compound  space group  system  method  remark  result
4H-SiC  P63mc  Ti on Si's site next to interstitial H, 4H polytype, charge +1, on the Si site with 4 C at 1.88 to 1.89 Å, atom: Ti with 1 H at 1.88 Å, 4 C at 1.96 to 2.15 Å and 3 Si at 2.56 to 2.57 Å, part of the defect  PBEsol ΔSCF on r2SCAN geometries  such values missed their lab check, which had only other elements  ΔEB(Ti 2p) relative to Ti_Si (q = 0) 0.25 eV
sandwich of non-crystalline SiO2 between TiN(001) slabs (oxygen content raised by 1.7 atoms per nm²)  -  Ti atom (bonded to 5 N at 2.06 to 2.15 Å and 1 O at 2.12 Å; bonded to the added O; 2.2 Å into the electrode from the electrode's outer plane) at O on N's site (in the electrode's outer plane) in a stack  r2SCAN ΔSCF  atoms' shifts narrowly missed their lab check; one small model of the interface  change in the same atom's Ti 2p binding energy on introducing the defect 0.04 eV
2H-MoS2  P63/mmc  F on S's site next to Ti on Mo's site, 2H polytype, at the measured lattice, charge -1, atom: Ti with 1 F at 2.17 Å and 5 S at 2.39 to 2.40 Å, part of the defect  r2SCAN ΔSCF  such values missed their lab check, which had only other elements  ΔEB(Ti 2p) relative to Ti_Mo (q = -2) 0.73 eV; Ti 2p initial-state CLS vs. Ti_Mo (q = -2) 0.79 eV; final-state relaxation contribution to the Ti 2p BE shift (reference: Ti on the Mo sublattice at charge -2) -0.06 eV